{"formula": "gas-phase dissociative electron attachment e⁻ + BHEt2 → BEt2⁻ + H", "xc": "PBE0-D3(BJ)//ωB97X-D3(BJ)", "remark": "not checked against measurements", "thermochemical threshold energy at 0 K [eV]": 4.11}